- amorphous indium gallium zinc oxide with an atomic ratio of In:Ga:Zn = 2:1:3, O atom (bonded to 3 In; to 3 In and 1 Zn without the defect; 3.31 Å from the defect) at an O vacancy (charge +2; the missing O was bonded to 3 In and 1 Zn; nearest metals Zn at 2.1 Å, In at 2.2 Å, In at 2.4 Å, In at 2.6 Å and In at 3.5 Å): LAK on r2SCAN geometries (remark: such values missed their lab check; a learned potential made the glass; includes a lasting rearrangement of the glass) ¹⁷O C_Q 4.05 MHz
- a-GaZnO (Ga:Zn = 1:1), O atom (bonded to 2 Ga and 1 Zn; 3.24 Å from the defect) at interstitial H (charge -1; as H on metal; nearest metals Zn at 1.7 Å, Zn at 1.7 Å, Ga at 2.6 Å, Ga at 3.0 Å and Zn at 3.4 Å): LAK on r2SCAN geometries (remark: such values missed their lab check; a learned potential made the glass; the structure isn't a minimum in HSE06; usually not the lowest form at this charge) ¹⁷O C_Q 4.12 MHz
- amorphous In-Ga-Zn oxide (In:Ga:Zn = 1:3:2), O atom (bonded to 1 In and 2 Ga; to 1 In, 2 Ga and 1 Zn without the defect; 3.23 Å from the defect) at interstitial H (charge -1; as H on metal; nearest metals In at 1.8 Å, In at 2.3 Å, Ga at 2.4 Å, Ga at 2.7 Å and Ga at 3.1 Å): r²SCAN (remark: such values missed their lab check; a learned potential made the glass; usually not the lowest form at this charge; includes a lasting rearrangement of the glass) ¹⁷O C_Q 4.23 MHz, quadrupole asymmetry parameter η 0.59
- a-InZnO (In:Zn = 1:2), O atom (bonded to 1 In and 3 Zn; 3.76 Å from the defect) at interstitial H (charge -1; as a hydroxyl; nearest metals Zn at 2.3 Å, In at 2.4 Å, Zn at 2.5 Å, Zn at 2.6 Å and In at 3.1 Å): HSE06 on r2SCAN geometries (remark: such values missed their lab check; a learned potential made the glass; it may ionize in a larger cell; metals trap two of the electrons, and in HSE06 such forms are almost never as stable as charge +1; includes a lasting rearrangement of the glass) ¹⁷O C_Q -2.70 MHz